{"compound": "α-cristobalite SiO2(101) with 2.4 OSiMe3 and 2.4 OH per nm²", "system": "B atom (in BH3; bonded to 3 H, and to C and Si of the surface) of reacted BH3 (turned into CH6B (with CH3 from the slab, on Si)), coverage 0.61 per nm²", "method": "r2SCAN+rVV10", "remark": "one of several forms of this termination; other products may be lower", "shortest bond length B-H [Å]": 1.21, "longest bond length B-H [Å]": 1.30, "bond length B-C (to the surface) [Å]": 1.60, "bond length B-Si (to the surface) [Å]": 2.27, "height above the adsorbate-free surface's top heavy atom [Å]": -1.2}
{"compound": "the gas-phase reaction LaCp2(hmds) → LaCp2 + hmds", "system": "hmds: bis(trimethylsilyl)amido", "method": "a collision-limit estimate on ωB97M(2)//PBE0-D3(BJ)", "remark": "not checked against measurements", "log10 of an upper bound on the high-pressure rate constant in s⁻¹ (200 °C)": -30.0, "log10 of an upper bound on the high-pressure rate constant in s⁻¹ (300 °C)": -20.9, "log10 of an upper bound on the high-pressure rate constant in s⁻¹ (400 °C)": -14.4}
{"compound": "amorphous InGaZnO_x (In/Ga/Zn molar ratio 2/3/1)", "system": "In atom (with a share of the trapped electrons; neighbours O at 2.07, 2.12 and 2.17 Å; nearest metal In at 2.77 Å; 1.47 Å from the defect) at an O vacancy with one H 2.6 Å away (charge -1; as H on metal; the missing O was bonded to 3 In; the metals nearest to the vacant site are In at 1.5 Å, In at 2.0 Å, In at 2.3 Å, Ga at 3.1 Å and Zn at 3.2 Å)", "method": "r²SCAN", "remark": "not checked against measurements; a learned potential made the glass; metals trap two of the electrons, and in HSE06 such forms are almost never as stable as charge +1; without the cell's charged background, about 0.2 eV higher per unit of positive charge; with the core hole its sign may differ", "initial-state In 1s binding-energy shift (relative to its element's mean in the defect-free film) [eV]": -0.11, "initial-state In 1s binding-energy shift (relative to the same atom without the defect) [eV]": 0.16}
{"compound": "Mo1 P1", "space_group": "P-6m2, no. 187", "system": "interstitial O diffusion, along the fastest diffusion direction, nearly isotropic", "method": "PBEsol + harmonic transition-state theory on rescaled r2SCAN geometries and vibrations", "remark": "not checked against measurements", "log10 of the diffusivity in m²/s (100 °C)": -35.8, "log10 of the diffusivity in m²/s (400 °C)": -22.3, "log10 of the diffusivity in m²/s (800 °C)": -16.0, "activation energy of diffusion (Arrhenius slope at 400 °C) [eV]": 2.25, "log10 of the diffusion prefactor D0 in m²/s (400 °C)": -5.5}
{"compound": "bulk solid phase of PdCl2", "space_group": "Pnnm", "system": "etch reaction PdCl2(s) + H2O(g) → PdCl(OH)(g) + HCl(g)", "method": "HSE06-D3(BJ)//r2SCAN+rVV10", "remark": "only r2SCAN+rVV10 has a lab check's verdict; another spin state is close in energy", "overall reaction energy per atom removed [eV]": 3.89}
{"compound": "hydroxylated α-Al2O3(1-102), with 4.1 terminal OH and 4.1 bridging OH per nm², after adsorbing 3.3 HF per nm²", "system": "removal of one surface atom as AlF3(g), surface unit cell of 1.22 nm²", "method": "rev-vdW-DF2//r2SCAN+rVV10", "remark": "not checked against measurements; an upper bound; the starting surface has a lower form", "removal energy (at the easiest site found, with any ligands taken from the surface) [eV]": 6.07}
{"compound": "antipolar Pbca-Hf0.5Zr0.5O2 with 6.25% of the host cations replaced by magnesium and 3.12% of the oxygen sites left vacant to compensate", "system": "0% biaxial strain relative to the polar phase's (001) plane, lowest-energy orientation for this phase, one Hf15Zr15Mg2O62 SQS cell", "method": "GGA-PBEsol", "remark": "not checked against measurements", "shortest edge of the pseudocubic cell [Å]": 5.040, "middle edge of the pseudocubic cell [Å]": 5.067, "longest edge of the pseudocubic cell [Å]": 5.214}
{"compound": "amorphous Ga-Zn-O with Ga:Zn = 1:1", "system": "O atom (neighbours Ga at 1.93 Å (which has 4 O), Ga at 1.94 Å (4 O), Ga at 1.97 Å (4 O), Zn at 2.20 Å (4 O); 1.89 Å from the defect) at an O vacancy (charge +2; the missing O was bonded to 2 Ga and 1 Zn; nearest metals Ga at 1.7 Å, Ga at 2.0 Å, Zn at 2.3 Å, Ga at 2.6 Å and Ga at 2.7 Å), 1 eV smearing, energy calibration from the experimental ZnO peak position", "method": "r2SCAN with half a core hole", "remark": "not checked against measurements; a learned potential made the glass", "peak cross-section of the O K-edge absorption (1st of 3 peaks) [Mb]": 1.19, "peak cross-section of the O K-edge absorption (2nd of 3 peaks) [Mb]": 1.51, "peak cross-section of the O K-edge absorption (3rd of 3 peaks) [Mb]": 0.67}